Calculated properties

Task: estimate the LAK on r²SCAN geometries result for an O atom (neighbours Ga at 1.83 Å (which has 4 O), Ga at 1.85 Å (4 O), Zn at 1.94 Å (5 O); 2.35 Å from the defect) at interstitial H (charge -1; as H on metal; nearest metals Zn at 1.6 Å, In at 2.1 Å, Ga at 2.4 Å, Ga at 3.1 Å and Ga at 3.2 Å) in a-InGaZnO (In:Ga:Zn = 1:3:2) (remark: such values missed their lab check; a learned potential made the glass; usually not the lowest form at this charge; includes a lasting rearrangement of the glass).
Answer: ¹⁷O C_Q 4.55 MHz and electric field gradient asymmetry parameter 0.85

Q: What does HSE06-D3(BJ)//r²SCAN+rVV10 give for the reaction Si-H* + AlMe3 → Si-AlMe2* + CH4 (ligand exchange on a hydrogen-ended surface) on H-terminated Si(100)-(2×1) with one H per dimer atom (1.18 nm² surface cell) (remark: not checked against measurements)?
A: The surface reaction barrier from the adsorbed reactant, E$_{act}$ is 0.93 eV, the ΔE$_{TS}$ with reactants at infinite separation as reference is 0.33 eV, the reverse barrier from the adsorbed products is 1.41 eV and the overall energy barrier including desorption (largest rise from any state to a later one) is 0.93 eV.